Calculated properties

r²SCAN predicts that tetragonal Pt3AuZn2 in P4/mmm, no. 123 has a resistivity times mean free path along worst axis of 10.2 ×10⁻¹⁶ Ω m².

r²SCAN gives tetragonal ScMo4 in I4/m, no. 87 a resistivity times mean free path along worst axis of 9.81 ×10⁻¹⁶ Ω m².